## Cu4PtAl5 (P4/mmm)
r2SCAN results
lowest optical phonon frequency at Γ (imaginary shown as negative): 68.40 1/cm

## HfNiGe (Pnma)
PBEsol results
formation energy: -0.8 eV atom⁻¹

## Lu2CuO4 (I4/mmm)
SevenNet-l3i5 (machine-learned potential) results
VRH shear modulus G: 55.77 GPa
modulus of elasticity (Hill average): 149.9 GPa
c11: 332.2 GPa
c12: 190.9 GPa
c13: 45.57 GPa
c33: 261.6 GPa

## MgHg4Se2Te3 (I-4m2)
LDA results
formation energy: -0.3 eV atom⁻¹

## TaNbS5 (P4/nmm)
MACE-MPA-0 (machine-learned potential) results
remark: doubtful: it relaxed to a cell whose proportions differ from the given one's by over 8%; without LO-TO splitting
highest-frequency Γ mode without LO–TO splitting: 478 1/cm

## CdGePSb (Cc), P1 atomic arrangement with 67% mixed pairs
HSE06 results
remark: doubtful: it includes the strain energy of another functional's geometry
relative energy E_rel (reference: I212121 ordering): -28.32 meV atom⁻¹

## RhCoHgAl (F-43m), in the RhCoZnAl lattice
PBEsol results
computed bandgap: 0.0 eV

## NiZn2O4 (Imma), -2.25% biaxial strain parallel to (010), zero out-of-plane strain
PBEsol results
strain energy: 15.09 meV atom⁻¹
average in-plane normal stress (+ tensile, − compressive): -10.01 GPa

## Nb4InGaC2 (P-6m2)
optB88-vdW results
density of states within about 0.2 eV of the Fermi energy: 0.459 states/eV per atom

## NaCd2AlTe4 (I-42m)
PBE0 results
computed bandgap: 2.6 eV

## Rb2N2F (C2/m), +1.2% shear strain between [001] and [010]
PBEsol results
density of states within about 0.2 eV of the Fermi energy: 0.477 states/eV per atom
strain energy: 0.120 meV atom⁻¹
shear stress σs: 0.152 GPa

## C2H4N2S2 (P21/c)
rVV10 results
average volume per atom: 12 A^3/atom

## MgZn7Te8 (I-42m)
PBEsol results
computed bandgap: 1.3 eV

## In2ZnSiO4 (C2/m), +4.5% biaxial strain parallel to (001)
WC results
density of states within about 0.2 eV of the Fermi energy: 0.052 states/eV per atom

## Pt4Cu2Se3S3 (P3m1)
MACE-MPA-0 (machine-learned potential) results
c11: 140.6 GPa
c12: 69.70 GPa
c13: 57.70 GPa
c33: 78.43 GPa
c44: -39.52 GPa

## SrPb2SnTe3S (Pm), +2% strain applied along the [100] axis
HSE06 results
lattice constant a: 8.069 angstrom
lattice constant b: 4.468 angstrom
length of lattice vector c: 7.856 angstrom
volumetric mass density: 6.364 g/cc
average nearest-neighbor distance: 3.032 angstrom
minimum first-shell distance around S: 2.775 angstrom

## HfFe2Al (Fm-3m), +2% strain applied along the [110] axis
HISS results
net magnetic moment μ: 0.2 Bohr magnetons per atom

## Au2CuSn (Fm-3m)
LDA results
density of states within about 0.2 eV of the Fermi energy: 0.269 states/eV per atom
⟨vF⟩: 8.874 10⁵ m/s

## orthorhombic-I ZrO2 (Pbca), -1.6% biaxial strain in the (001) plane
r2SCAN results
longest O–neighbour distance in the first coordination sphere: 2.222 angstrom
(001) out-of-plane strain: 1.147 %

## MnCu2NiTe4 (P-42m)
PBEsol results
net magnetic moment μ: 0.0 Bohr magnetons per atom

## ZrAg5 (P4/mmm)
MACE-MPA-0 (machine-learned potential) results
lowest optical phonon frequency at Γ (imaginary shown as negative): 55.42 1/cm

## Pd6Se (R-3m)
rev-vdW-DF2 results
density of states within about 0.2 eV of the Fermi energy: 0.800 states/eV per atom

## Ge2H8NO2P (P2_1/c)
rVV10 results
remark: doubtful: it relaxed to a cell whose proportions differ from the given one's by over 8%
bulk modulus B: 11 GPa

## ScFeC2 (Amm2), +1.6% biaxial strain parallel to (001), zero out-of-plane strain
r2SCAN results
computed bandgap: 0.0 eV